Calculated properties

Ru2Ir7C in R3m / DFT-r2SCAN / TDDFT absorption depth at 30.4 nm 14.2 nm / TDDFT absorption depth at 58.4 nm 3.5 nm / TDDFT reflectance at 30.4 nm 2.4 % / TDDFT reflectance at 58.4 nm 32.5 %
Cs2MoCl6 in I4/mmm / DFT (LDA) / TDDFT absorption depth at 30.4 nm 76.2 nm / TDDFT absorption depth at 58.4 nm 9.5 nm / TDDFT reflectance at 30.4 nm 0.26 % / TDDFT reflectance at 58.4 nm 13.4 % / α⁻¹(30.4 nm)/α⁻¹(58.4 nm) 8.0
Re2BeAlSi2 in P4mm / DFT (LDA) / TDDFT absorption depth at 30.4 nm 46.7 nm / TDDFT absorption depth at 58.4 nm 13.0 nm / TDDFT reflectance at 30.4 nm 0.26 % / TDDFT reflectance at 58.4 nm 35.3 %
Ir3Si in I4/mcm / DFT (LDA) / TDDFT absorption depth at 30.4 nm 13.9 nm / TDDFT absorption depth at 58.4 nm 4.9 nm / TDDFT reflectance at 30.4 nm 2.42 % / TDDFT reflectance at 58.4 nm 27.4 %